crystal & space group & system & method & remark & result \\
\hline
SrMg2Ag2 & I4/mmm & - & hybrid DFT (HSE06) & - & calculated band gap 0.0 eV \\
Mo$_{2}$La$_{2}$C$_{3}$ & C2/m & - & DFT (r2SCAN) & - & mean bond length between the Mo site and its 4 nearest neighbours 2.073 angstrom \\
Pt$_{4}$TiS$_{4}$Se$_{6}$ & P3m1 & - & rev-vdW-DF2 & - & atomic volume 20 A^3/atom \\
Mg$_{4}$HgSe$_{2}$Te$_{3}$ & R3m & - & DFT-PBEsol & - & atomic volume 31 A^3/atom \\
C3H9Br2IO & C2/c & - & DFT-PBEsol & doubtful: the k-points may have missed a band edge, or a crossing of bands & electron band mass 1.57 mₑ \\
HgCd$_{2}$SSe$_{2}$ & Cmc2$_{1}$ & - & DFT-PBEsol & - & atomic volume 27 A^3/atom \\
K2PdHg2Cl8 & C2/m & - & DFT-PBEsol & - & atomic volume 26 A^3/atom \\
CoCu$_{2}$I$_{4}$ & Fmm2 & +2.25% biaxial strain in the (001) plane & DFT (LDA) & - & maximum local spin moment 2.131 μB \\
Pb$_{2}$CPNIBr & Pm & - & DFT (LDA) & - & calculated band gap 1.6 eV \\
CoBaO$_{2}$ & Cmme & +1.5% biaxial strain in the (010) plane & TM & - & maximum local spin moment 2.387 μB \\
HgCd$_{2}$S$_{3}$ & Imm2 & - & DFT-PBEsol & - & electron band mass 0.06 mₑ \\
GaIn$_{3}$S$_{4}$Te$_{2}$ & Cm & - & rMS-RPBEl & doubtful: it includes the strain energy of another functional's geometry & formation energy -0.4 eV per atom \\